Computed values

crystal & space group & functional & remark & result \\
\hline
Sr3CaMg2Se6 & C2 & DFT-PBEsol & doubtful: the cell and its end members may not have kept one structure & E_mix (ref. Ca2MgSe3 and Sr2MgSe3, both Immm) 4.300 meV/atom \\
Cu2HgGeS2Se2 & C2 & PET-OMat-S+D3(BJ) (machine-learned potential) & without LO-TO splitting & maximum zone-center phonon frequency (no LO-TO splitting) 353 cm-1 \\
Y2SH4 & R-3m, rhombohedral & DFT-r2SCAN & - & mean atomic volume 11.9 Å3/atom \\
TaVGe2Si2 & C2/m, monoclinic & SOGGA & - & mean atomic volume 14.2 Å3/atom \\
ordered Zr0.5Hf0.5Zn2 & F-43m, cubic & DFT-HSE06 & without LO-TO splitting & maximum zone-center phonon frequency (no LO-TO splitting) 270 cm-1 \\
omega-tantalum & P6/mmm, hexagonal & HSE03 & - & DOS within ~0.2 eV of EF 0.867 states/eV per atom; avg. Fermi velocity vF 4.999 10⁵ m/s \\
Nb2WAlC2 & P63mc, hexagonal & WC & - & DOS within ~0.4 eV of EF 0.401 states/eV per atom \\
Pb3S2BrCl & Cm, monoclinic & DFT (LDA) & - & formation energy from the elements -0.84 eV atom⁻¹ \\